When P diffusion along the coincidence interface of Rh(111) with O-terminated α-quartz SiO2(0001) (matched at 13:4 surface cells, rotated by 13.9°, SiO2 strained by -1.5% and -1.5%) is calculated with RPBE (remark: the same calculation in r2SCAN missed its lab check; an idealized interface; metastable, as the host can rebuild around the defect), the P interstitial(cy) migration barrier along [-101] is 1.55 eV and the P interstitial(cy) migration barrier along [1-21] is 1.55 eV.